Task: estimate the LDA result for the (11-20) facet of hexagonal Sc3Zr intermetallic (P-6m2, #187) (9.8-Å-thick slab).
Answer: N(E) within ~0.2 eV of E_F 1.833 states/eV per atom

Q: What does r²SCAN give for the (100) facet of orthorhombic iron boride (Fe5B2) (Cmmm, #65) (5.8-Å-thick slab)?
A: The N(E) within ~0.2 eV of E_F is 0.607 states/eV per atom, the electron spin polarization in an energy window around E_F is -39.68 % and the largest on-site spin moment is 3.228 Bohr magnetons.

Task: estimate the HSE12s result for the (11-20) facet of hexagonal niobium indium sulfide (NbInS2) (P-6m2, #187) (9.8-Å-thick slab) (remark: doubtful).
Answer: N(E) within ~0.2 eV of E_F 0.299 states/eV per atom

Q: What does GGA-PBEsol give for the (010) facet of monoclinic zirconium titanium niobium nitride (ZrTiNbN3) (C2/c, #15) (14.0-Å-thick slab)?
A: The N(E) within ~0.2 eV of E_F is 0.410 states/eV per atom.

Task: estimate the TM result for the (100) surface of CaNi4Ge6 (I-42m) (9.4 Å film).
Answer: N(E) within ~0.2 eV of E_F 0.545 states/eV per atom

Task: estimate the GGA-PBEsol result for the (11-20) facet of rhombohedral Be6NiZn intermetallic (R-3m, #166) (9.2-Å-thick slab).
Answer: N(E) within ~0.2 eV of E_F 0.282 states/eV per atom

Q: What does mBEEF give for LaCuAlSi2 (I-4m2)?
A: The N(E) within ~0.2 eV of E_F is 0.411 states/eV per atom.

Q: What does r²SCAN give for the (10-10) surface of Sc2CoAl3 (P63/mmc) (9.1 Å film)?
A: The N(E) within ~0.2 eV of E_F is 0.641 states/eV per atom.